First-principles data

[r2SCAN+rVV10] AmBr₆Li₃ (C2, monoclinic): magnetisation μ0M = 0.27 T
[r²SCAN] InPd₈Y₃ (R3m, rhombohedral): unscreened Drude plasma energy = 3.04 eV, minimum Drude plasma frequency over polarization directions = 2.64 eV, position of the lowest plasmon resonance = 9.61 eV, −ε′/ε″ (633 nm) = 0.05, solar-weighted absorptance of an optically thick sample = 41 %, fraction of daylight transmitted by a 10-nm-thick film = 22 %
[r²SCAN] TiW₅ (Cmmm, orthorhombic): R at λ = 450 nm = 53 %, R at λ = 550 nm = 55 %, R at λ = 633 nm = 58 %, R at λ = 650 nm = 59 %
[r2SCAN+U shifted to the HSE06 gap] CaCrO3 (Pnma): n∞ = 2.58, high-frequency dielectric constant = 6.64, refractive index at a wavelength of 589 nm = 3.06, Δn(λ → ∞) = 0.209, optical anisotropy Δn (589 nm) = 0.374, photon energy hν at the 1 per micron onset of direct absorption = 2.34 eV